Calculated properties

PtPd2Ni6 (C2/m) by EAM (force field) -> Voigt–Reuss–Hill shear modulus 55.18 GPa, polycrystalline Young's modulus (Hill) 149.9 GPa, Poisson's ratio (Voigt–Reuss–Hill average) 0.358, longitudinal sound velocity vl (polycrystalline) 4.657 km s⁻¹, isotropic aggregate VS 2.188 km s⁻¹, Debye characteristic temperature from elastic data 318.8 K